DFT results

1. wurtzite Al$_{0.67}$Sc$_{0.33}$N(0001) thin-film capacitor with its top and bottom Au(001) electrodes shorted together, single-domain film of 8 cation layers, minority cations ordered in zigzag chains, sharp interfaces, fcc Au electrodes strained to the film lattice: r²SCAN+rVV10 (remark: not checked against measurements) out-of-plane electric field in the film (negative if it opposes the polarization) -3.5 MV/cm
2. shorted metal-ferroelectric-metal structure of Pca2_1 Hf$_{0.5}$Zr$_{0.5}$O$_2$(001) with Ti-terminated TiN(111) as top and bottom electrodes, 8 cation planes thick, ordered alloy, rock-salt TiN strained to fit the film, single domain, polarization counted from cubic fluorite, with Al in place of all the outermost cations and 1/2 O removed for each outermost cation at its top interface, polarized away from the top interface: r²SCAN+rVV10 (remark: not checked against measurements; the film became distorted at an interface) out-of-plane electric field in the film (negative if it opposes the polarization) -6.7 MV/cm